1. In2Pt3Hf3Sb [Imm2, #44]: PBEsol crystal density 12.89 g/cm3, decomposition energy ΔE_d (compound minus competing phases) 32 meV/atom, DOS(E_F) 0.73 per eV per atom
2. Ca2AlZr3N4 [P63/mmc]: r2SCAN (remark: the magnetic order is undecided) net magnetic moment μ 0.04 μB per atom
3. GaIr2 [Pm, #6]: r2SCAN crystal density 17.86 g/cm3, decomposition energy ΔE_d (compound minus competing phases) 38 meV/atom, cohesive energy (E_coh) 5.95 eV/atom, DOS(E_F) 0.45 per eV per atom
4. Al18Ir19Si24 [I4/mmm, #139]: r2SCAN ΔE_f -0.66 eV/atom
5. WSc2Si2 [P4/mbm, #127]: r2SCAN modulus of rigidity (G) 102 GPa, E 246 GPa
6. Pd3Ni13B [R-3m, #166]: r2SCAN ΔE_f 0.02 eV/atom
7. rocksalt VC [Fm-3m, #225], hydrogen in an interstitial position (H_i): r2SCAN H binding energy (one added atom) -1.79 eV, volume change on inserting one H atom 3.4 Å3, difference in total cell magnetic moment (with minus without one interstitial H atom) 0.00 Bohr magnetons
8. PdRaSi(410) slab [P2_13, #198]: PBEsol E_surf 0.94 J m-2